First-principles data

An O atom (bonded to 2 In and 1 Ga; to 3 In without the defect; 3.53 Å from the defect) at interstitial H (charge -1; as a hydroxyl; nearest metals Zn at 2.2 Å, In at 2.4 Å, In at 2.6 Å, In at 2.8 Å and Ga at 3.3 Å) in amorphous In-Ga-Zn oxide (In:Ga:Zn = 2:3:1) was studied in r2SCAN (remark: not checked against measurements; a learned potential made the glass; metals trap two of the electrons, and in HSE06 such forms are almost never as stable as charge +1; without the cell's charged background, about 0.2 eV higher per unit of positive charge; with the core hole its sign may differ), where its O 1s binding energy shift in the initial-state approximation, relative to the O mean in the pristine film equals -0.68 eV and its O 1s binding energy shift in the initial-state approximation, relative to the same atom without the defect equals -0.77 eV.
Within r2SCAN, an O atom (bonded to 3 Ga; 3.40 Å from the defect) at an O vacancy holding one H (charge -1; as H on metal; the missing O was bonded to 2 Ga and 1 Zn; nearest metals Ga at 1.6 Å, Zn at 1.8 Å, Ga at 3.1 Å, Zn at 3.4 Å and Ga at 3.5 Å) in amorphous Ga-Zn oxide (Ga:Zn = 2:1) (remark: not checked against measurements; a learned potential made the glass; metals trap two of the electrons; without the cell's charged background, about 0.2 eV higher per unit of positive charge; with the core hole its sign may differ) is found to have an O 1s binding energy shift in the initial-state approximation, relative to the O mean in the pristine film of -0.23 eV and an O 1s binding energy shift in the initial-state approximation, relative to the same atom without the defect of -0.20 eV.
Within r2SCAN, an O atom (bonded to 1 In and 2 Ga; 3.92 Å from the defect) at an O vacancy holding one H (charge -1; as H on metal; the missing O was bonded to 1 In and 3 Ga; nearest metals In at 1.5 Å, Ga at 1.7 Å, Ga at 2.1 Å, Ga at 2.7 Å and Ga at 3.0 Å) in non-crystalline In-Ga oxide of metal composition In:Ga = 1:1 (remark: not checked against measurements; a learned potential made the glass; metals trap two of the electrons, and in HSE06 such forms are almost never as stable as charge +1; includes a lasting rearrangement of the glass; without the cell's charged background, about 0.2 eV higher per unit of positive charge; with the core hole its sign may differ) is found to have an O 1s binding energy shift in the initial-state approximation, relative to the O mean in the pristine film of 0.00 eV and an O 1s binding energy shift in the initial-state approximation, relative to the same atom without the defect of -0.01 eV.
Within r2SCAN, an O atom (bonded to 4 In; 2.68 Å from the defect) at interstitial H (charge -1; as H on metal; nearest metals In at 1.8 Å, In at 1.9 Å, In at 3.0 Å, In at 3.1 Å and In at 3.1 Å) in non-crystalline In-Ga oxide of metal composition In:Ga = 3:1 (remark: not checked against measurements; a learned potential made the glass; usually not the lowest form at this charge; without the cell's charged background, about 0.2 eV higher per unit of positive charge; with the core hole its sign may differ) is found to have an O 1s binding energy shift in the initial-state approximation, relative to the O mean in the pristine film of 0.28 eV and an O 1s binding energy shift in the initial-state approximation, relative to the same atom without the defect of -0.17 eV.
An O atom (bonded to 4 Zn; 2.93 Å from the defect) at an O vacancy holding two H (charge 0; as two H on metals; the missing O was bonded to 2 In and 2 Zn; nearest metals Zn at 1.9 Å, In at 2.2 Å, In at 2.5 Å, Zn at 2.7 Å and Zn at 3.6 Å) in non-crystalline In-Zn oxide of metal composition In:Zn = 1:5 was studied in r2SCAN (remark: not checked against measurements; a learned potential made the glass; with the core hole its sign may differ), where its O 1s binding energy shift in the initial-state approximation, relative to the O mean in the pristine film equals 0.02 eV and its O 1s binding energy shift in the initial-state approximation, relative to the same atom without the defect equals -0.01 eV.
An O atom (bonded to 1 In and 2 Ga; 3.30 Å from the defect) at an O vacancy with one H 3.5 Å away (charge -1; as H on metal; the missing O was bonded to 1 In and 2 Ga; the metals nearest to the vacant site are In at 1.5 Å, Ga at 1.7 Å, In at 2.6 Å, Ga at 2.9 Å and Ga at 3.2 Å) in amorphous 1:2:1 indium-gallium-zinc oxide was studied in r2SCAN (remark: not checked against measurements; a learned potential made the glass; metals trap two of the electrons, and in HSE06 such forms are almost never as stable as charge +1; without the cell's charged background, about 0.2 eV higher per unit of positive charge; with the core hole its sign may differ), where its O 1s binding energy shift in the initial-state approximation, relative to the O mean in the pristine film equals -0.02 eV and its O 1s binding energy shift in the initial-state approximation, relative to the same atom without the defect equals -0.36 eV.
Within r2SCAN, an O atom (bonded to 1 In and 3 Zn; 1.90 Å from the defect) at interstitial H (charge +1; as a hydroxyl; nearest metals Zn at 2.4 Å, Zn at 2.5 Å, In at 2.6 Å, Zn at 2.6 Å and Zn at 3.0 Å) in non-crystalline In-Zn oxide of metal composition In:Zn = 2:1 (remark: not checked against measurements; a learned potential made the glass; without the cell's charged background, about 0.2 eV higher per unit of positive charge; with the core hole its sign may differ) is found to have an O 1s binding energy shift in the initial-state approximation, relative to the O mean in the pristine film of 0.16 eV and an O 1s binding energy shift in the initial-state approximation, relative to the same atom without the defect of 0.26 eV.
Within r2SCAN, an O atom (bonded to 2 In and 1 Ga; 2.97 Å from the defect) at interstitial H (charge -1; as a hydroxyl; nearest metals In at 2.6 Å, In at 2.8 Å, In at 2.8 Å, In at 2.8 Å and Ga at 2.8 Å) in non-crystalline In-Ga oxide of metal composition In:Ga = 2:1 (remark: not checked against measurements; a learned potential made the glass; metals trap two of the electrons, and in HSE06 such forms are almost never as stable as charge +1; includes a lasting rearrangement of the glass; without the cell's charged background, about 0.2 eV higher per unit of positive charge; with the core hole its sign may differ) is found to have an O 1s binding energy shift in the initial-state approximation, relative to the O mean in the pristine film of -0.14 eV and an O 1s binding energy shift in the initial-state approximation, relative to the same atom without the defect of -0.03 eV.
Within r2SCAN, an O atom (bonded to 2 In and 2 Zn; 3.85 Å from the defect) at interstitial H (charge -1; as H on metal; nearest metals Zn at 1.6 Å, In at 2.0 Å, In at 3.3 Å, In at 3.3 Å and Zn at 3.4 Å) in amorphous 5:1:6 indium-gallium-zinc oxide (remark: not checked against measurements; a learned potential made the glass; usually not the lowest form at this charge; without the cell's charged background, about 0.2 eV higher per unit of positive charge; with the core hole its sign may differ) is found to have an O 1s binding energy shift in the initial-state approximation, relative to the O mean in the pristine film of 0.02 eV and an O 1s binding energy shift in the initial-state approximation, relative to the same atom without the defect of -0.04 eV.
An O atom (bonded to 3 In and 1 Zn; 2.56 Å from the defect) at an O vacancy (charge +2; the missing O was bonded to 2 In and 1 Zn; nearest metals Zn at 2.1 Å, In at 2.5 Å, In at 2.5 Å, Zn at 2.6 Å and In at 3.4 Å) in non-crystalline In-Zn oxide of metal composition In:Zn = 5:1 was studied in r2SCAN (remark: not checked against measurements; a learned potential made the glass; without the cell's charged background, about 0.2 eV higher per unit of positive charge; with the core hole its sign may differ), where its O 1s binding energy shift in the initial-state approximation, relative to the O mean in the pristine film equals 0.62 eV and its O 1s binding energy shift in the initial-state approximation, relative to the same atom without the defect equals 0.38 eV.
Within r2SCAN, an O atom (bonded to 1 In and 3 Zn; 3.71 Å from the defect) at interstitial H (charge +1; as a hydroxyl; nearest metals Zn at 2.4 Å, Ga at 2.7 Å, Zn at 2.8 Å, Ga at 2.8 Å and Zn at 2.9 Å) in a-InGaZnO$_4$ (low density, 5.53 g/cc) (remark: not checked against measurements; a learned potential made the glass; without the cell's charged background, about 0.2 eV higher per unit of positive charge; with the core hole its sign may differ) is found to have an O 1s binding energy shift in the initial-state approximation, relative to the O mean in the pristine film of -0.29 eV and an O 1s binding energy shift in the initial-state approximation, relative to the same atom without the defect of 0.05 eV.
An O atom (bonded to 2 In and 1 Ga; 2.62 Å from the defect) at interstitial H (charge -1; as H on metal; nearest metals Zn at 1.6 Å, In at 1.9 Å, In at 2.8 Å, Ga at 3.1 Å and In at 3.4 Å) in amorphous 3:2:1 indium-gallium-zinc oxide was studied in r2SCAN (remark: not checked against measurements; a learned potential made the glass; usually not the lowest form at this charge; includes a lasting rearrangement of the glass; without the cell's charged background, about 0.2 eV higher per unit of positive charge; with the core hole its sign may differ), where its O 1s binding energy shift in the initial-state approximation, relative to the O mean in the pristine film equals -0.12 eV and its O 1s binding energy shift in the initial-state approximation, relative to the same atom without the defect equals 0.05 eV.
Within r2SCAN, an O atom (bonded to 2 Ga and 1 Zn; 2.90 Å from the defect) at an O vacancy (charge +2; the missing O was bonded to 2 Ga and 1 Zn; nearest metals Zn at 2.0 Å, Ga at 2.2 Å, Ga at 2.9 Å, Zn at 3.3 Å and Ga at 3.5 Å) in non-crystalline Ga-Zn oxide of metal composition Ga:Zn = 1:1 (remark: not checked against measurements; a learned potential made the glass; without the cell's charged background, about 0.2 eV higher per unit of positive charge; with the core hole its sign may differ) is found to have an O 1s binding energy shift in the initial-state approximation, relative to the O mean in the pristine film of 0.51 eV and an O 1s binding energy shift in the initial-state approximation, relative to the same atom without the defect of 0.39 eV.
Within r2SCAN, an O atom (bonded to 3 Ga; 3.08 Å from the defect) at an O vacancy (charge 0; the missing O was bonded to 3 Ga; nearest metals Ga at 1.2 Å, Ga at 1.7 Å, Ga at 2.6 Å, Ga at 3.1 Å and Ga at 3.1 Å) in non-crystalline Ga-Zn oxide of metal composition Ga:Zn = 5:1 (remark: not checked against measurements; a learned potential made the glass; includes a lasting rearrangement of the glass; with the core hole its sign may differ) is found to have an O 1s binding energy shift in the initial-state approximation, relative to the O mean in the pristine film of 0.00 eV and an O 1s binding energy shift in the initial-state approximation, relative to the same atom without the defect of -0.03 eV.